CuInSiTe4 (I-4)
functional: r2SCAN+rVV10 shifted to the HSE06 gap
zero-frequency electronic refractive index: 3.05
electronic dielectric constant: 9.30
refractive index at 589 nm: 3.83
long-wavelength birefringence: 0.057
birefringence value (Δn) at λ = 589 nm: 0.131
direct absorption onset at α = 1 μm⁻¹: 1.93 eV

CsLiMgPo2 (I-4m2)
functional: r2SCAN+rVV10 shifted to the HSE06 gap
zero-frequency electronic refractive index: 2.38
electronic dielectric constant: 5.68
refractive index at 589 nm: 2.62
long-wavelength birefringence: 0.004
birefringence value (Δn) at λ = 589 nm: 0.020
direct absorption onset at α = 1 μm⁻¹: 2.36 eV

ordered In0.125Al0.875N (Cm)
functional: r2SCAN shifted to the HSE06 gap
zero-frequency electronic refractive index: 2.06
electronic dielectric constant: 4.24
refractive index at 589 nm: 2.10
long-wavelength birefringence: 0.036
birefringence value (Δn) at λ = 589 nm: 0.041
Abbe number: 36

DyBi2O4I (P4/mmm)
functional: r2SCAN shifted to the HSE06 gap
zero-frequency electronic refractive index: 2.41
electronic dielectric constant: 5.82
refractive index at 589 nm: 2.56
long-wavelength birefringence: 0.088
birefringence value (Δn) at λ = 589 nm: 0.112
direct absorption onset at α = 1 μm⁻¹: 2.71 eV

Ba2Nb6O15(TeO3)2 (C2/m)
functional: r2SCAN shifted to the HSE06 gap
zero-frequency electronic refractive index: 2.13
electronic dielectric constant: 4.55
refractive index at 589 nm: 2.20
long-wavelength birefringence: 0.089
birefringence value (Δn) at λ = 589 nm: 0.102
Abbe number: 22

C15H12N2OS (P-1)
functional: r2SCAN+rVV10 shifted to the HSE06 gap
zero-frequency electronic refractive index: 2.03
electronic dielectric constant: 4.12
refractive index at 589 nm: 2.29
long-wavelength birefringence: 0.807
birefringence value (Δn) at λ = 589 nm: 1.283
direct absorption onset at α = 1 μm⁻¹: 2.74 eV

barium copper oxide BaCu3O4 (Cmmm)
functional: r2SCAN shifted to the HSE06 gap
zero-frequency electronic refractive index: 2.22
electronic dielectric constant: 4.93
refractive index at 589 nm: 2.39
long-wavelength birefringence: 0.650
birefringence value (Δn) at λ = 589 nm: 0.874
Abbe number: 8.1

Bi(TeO3)I (P2_1/c)
functional: r2SCAN shifted to the HSE06 gap + spin-orbit coupling
zero-frequency electronic refractive index: 2.40
electronic dielectric constant: 5.78
refractive index at 589 nm: 2.58
long-wavelength birefringence: 0.266
birefringence value (Δn) at λ = 589 nm: 0.345
Abbe number: 9.1

K2SbB3O8 (P21/c)
functional: r2SCAN shifted to the HSE06 gap
zero-frequency electronic refractive index: 1.63
electronic dielectric constant: 2.65
refractive index at 589 nm: 1.64
long-wavelength birefringence: 0.051
birefringence value (Δn) at λ = 589 nm: 0.054
Abbe number: 63

Co3OF5 (Cm)
functional: r2SCAN+U shifted to the HSE06 gap
zero-frequency electronic refractive index: 1.81
electronic dielectric constant: 3.28
refractive index at 589 nm: 1.93
long-wavelength birefringence: 0.459
birefringence value (Δn) at λ = 589 nm: 0.663
direct absorption onset at α = 1 μm⁻¹: 2.69 eV

C11H8BrN3O (P-1)
functional: r2SCAN+rVV10 shifted to the HSE06 gap
zero-frequency electronic refractive index: 1.87
electronic dielectric constant: 3.49
refractive index at 589 nm: 1.94
long-wavelength birefringence: 0.522
birefringence value (Δn) at λ = 589 nm: 0.610
Abbe number: 15

FeAl2 intermetallic (Fddd)
functional: r2SCAN shifted to the HSE06 gap
zero-frequency electronic refractive index: 5.09
electronic dielectric constant: 25.9
refractive index at 589 nm: 5.03
long-wavelength birefringence: 0.250
birefringence value (Δn) at λ = 589 nm: 0.620
direct absorption onset at α = 1 μm⁻¹: 0.91 eV
experimental value: FeAl2 (P-1): refractive index 1.74 (at 515 nm, interference layer reflectometry)

Tl2ReCl4F2 (C2/m)
functional: r2SCAN+rVV10 shifted to the HSE06 gap
zero-frequency electronic refractive index: 2.02
electronic dielectric constant: 4.09
refractive index at 589 nm: 2.09
long-wavelength birefringence: 0.186
birefringence value (Δn) at λ = 589 nm: 0.218
Abbe number: 19

LiAgMnCl4 (Imma)
functional: r2SCAN+U shifted to the HSE06 gap
zero-frequency electronic refractive index: 1.79
electronic dielectric constant: 3.22
refractive index at 589 nm: 1.82
long-wavelength birefringence: 0.025
birefringence value (Δn) at λ = 589 nm: 0.026
Abbe number: 37

KRhIO6 (P312)
functional: r2SCAN shifted to the HSE06 gap
zero-frequency electronic refractive index: 2.08
electronic dielectric constant: 4.35
refractive index at 589 nm: 2.49
long-wavelength birefringence: 0.355
birefringence value (Δn) at λ = 589 nm: 1.254
direct absorption onset at α = 1 μm⁻¹: 1.88 eV

Ba2Zr6BCl17 (I4/m)
functional: r2SCAN+rVV10 shifted to the HSE06 gap
zero-frequency electronic refractive index: 2.33
electronic dielectric constant: 5.45
refractive index at 589 nm: 2.29
long-wavelength birefringence: 0.052
birefringence value (Δn) at λ = 589 nm: 0.085
direct absorption onset at α = 1 μm⁻¹: 1.78 eV

bismuth indium sulfide Bi3InS6 (R3m)
functional: r2SCAN shifted to the HSE06 gap + spin-orbit coupling
zero-frequency electronic refractive index: 3.57
electronic dielectric constant: 12.8
refractive index at 589 nm: 4.50
long-wavelength birefringence: 0.213
birefringence value (Δn) at λ = 589 nm: 0.287
direct absorption onset at α = 1 μm⁻¹: 1.01 eV

lithium neptunium nitride Li5NpN4 (Immm)
functional: r2SCAN shifted to the HSE06 gap
zero-frequency electronic refractive index: 2.60
electronic dielectric constant: 6.78
refractive index at 589 nm: 3.12
long-wavelength birefringence: 0.549
birefringence value (Δn) at λ = 589 nm: 1.050
direct absorption onset at α = 1 μm⁻¹: 2.15 eV

sodium lithium titanium oxide Na3LiTi2O6 (C2/m)
functional: r2SCAN shifted to the HSE06 gap
zero-frequency electronic refractive index: 1.98
electronic dielectric constant: 3.90
refractive index at 589 nm: 2.03
long-wavelength birefringence: 0.130
birefringence value (Δn) at λ = 589 nm: 0.147
Abbe number: 26

ordered SrSe0.8S0.2 (I4/mmm)
functional: r2SCAN+rVV10 shifted to the HSE06 gap
zero-frequency electronic refractive index: 2.16
electronic dielectric constant: 4.65
refractive index at 589 nm: 2.26
long-wavelength birefringence: 0.001
birefringence value (Δn) at λ = 589 nm: 0.001
Abbe number: 15

cesium sodium silver selenide CsNaAg2Se2 (P-3m1)
functional: r2SCAN+rVV10 shifted to the HSE06 gap
zero-frequency electronic refractive index: 2.52
electronic dielectric constant: 6.36
refractive index at 589 nm: 2.73
long-wavelength birefringence: 0.383
birefringence value (Δn) at λ = 589 nm: 0.397
direct absorption onset at α = 1 μm⁻¹: 1.17 eV

Cr2XeF10 (P-1)
functional: r2SCAN+U+rVV10 shifted to the HSE06 gap
zero-frequency electronic refractive index: 1.69
electronic dielectric constant: 2.84
refractive index at 589 nm: 1.73
long-wavelength birefringence: 0.194
birefringence value (Δn) at λ = 589 nm: 0.197
direct absorption onset at α = 1 μm⁻¹: 2.81 eV

BiGaO3 (P4mm)
functional: r2SCAN shifted to the HSE06 gap
zero-frequency electronic refractive index: 2.26
electronic dielectric constant: 5.11
refractive index at 589 nm: 2.34
long-wavelength birefringence: 0.148
birefringence value (Δn) at λ = 589 nm: 0.177
Abbe number: 21

LiSrAl3N4 (strontium lithium aluminum nitride) (P-1)
functional: r2SCAN shifted to the HSE06 gap
zero-frequency electronic refractive index: 2.08
electronic dielectric constant: 4.33
refractive index at 589 nm: 2.13
long-wavelength birefringence: 0.049
birefringence value (Δn) at λ = 589 nm: 0.059
Abbe number: 30

Rb2ReI2Cl4 (C2/m)
functional: r2SCAN+rVV10 shifted to the HSE06 gap
zero-frequency electronic refractive index: 1.97
electronic dielectric constant: 3.89
refractive index at 589 nm: 2.08
long-wavelength birefringence: 0.182
birefringence value (Δn) at λ = 589 nm: 0.252
Abbe number: 8.9

Cs2NiBr5 (I4mm)
functional: r2SCAN+U+rVV10 shifted to the HSE06 gap
zero-frequency electronic refractive index: 2.47
electronic dielectric constant: 6.13
refractive index at 589 nm: 1.37
long-wavelength birefringence: 0.604
birefringence value (Δn) at λ = 589 nm: 0.374
direct absorption onset at α = 1 μm⁻¹: 0.98 eV

Rb3GeF7 (P4/mbm)
functional: r2SCAN shifted to the HSE06 gap
zero-frequency electronic refractive index: 1.43
electronic dielectric constant: 2.05
refractive index at 589 nm: 1.44
long-wavelength birefringence: 0.003
birefringence value (Δn) at λ = 589 nm: 0.003
Abbe number: 110

radium manganese tungsten oxide Ra2MnWO6 (Fm-3m)
functional: r2SCAN+U shifted to the HSE06 gap
zero-frequency electronic refractive index: 2.14
electronic dielectric constant: 4.56
refractive index at 589 nm: 2.20
Abbe number: 25
direct absorption onset at α = 1 μm⁻¹: 3.77 eV
calculated onset energy in excess of the band gap Eg: 0.17 eV

FrBe2(BO3)F2 (R32)
functional: r2SCAN shifted to the HSE06 gap
zero-frequency electronic refractive index: 1.53
electronic dielectric constant: 2.33
refractive index at 589 nm: 1.54
long-wavelength birefringence: 0.039
birefringence value (Δn) at λ = 589 nm: 0.040
Abbe number: 88

FrLiI2 (P4/nmm)
functional: r2SCAN shifted to the HSE06 gap + spin-orbit coupling
zero-frequency electronic refractive index: 1.84
electronic dielectric constant: 3.40
refractive index at 589 nm: 1.89
long-wavelength birefringence: 0.016
birefringence value (Δn) at λ = 589 nm: 0.019
Abbe number: 25

C4H12Br4CuN2 (C2/c)
functional: r2SCAN+rVV10 shifted to the HSE06 gap
zero-frequency electronic refractive index: 1.79
electronic dielectric constant: 3.21
refractive index at 589 nm: 2.13
long-wavelength birefringence: 0.125
birefringence value (Δn) at λ = 589 nm: 0.415
direct absorption onset at α = 1 μm⁻¹: 2.11 eV

MgAs2O4 (P4_2/mbc)
functional: r2SCAN shifted to the HSE06 gap
zero-frequency electronic refractive index: 1.90
electronic dielectric constant: 3.62
refractive index at 589 nm: 1.95
long-wavelength birefringence: 0.110
birefringence value (Δn) at λ = 589 nm: 0.122
Abbe number: 27